Sr2Ni4SnAs3 (P-4m2, #115), bismuth-for-tin substitution (BiSn), 1 in 4 by DFT-r2SCAN → cell length a 4.262 Å, lattice parameter c 9.946 Å, mean distance between the dopant and its 4 nearest neighbours 2.571 Å, relative change in volume per atom 0.785 %